Within r2SCAN meta-GGA, La8Ge5As [I-4] is found to have a net magnetic moment of 0.00 μB/atom.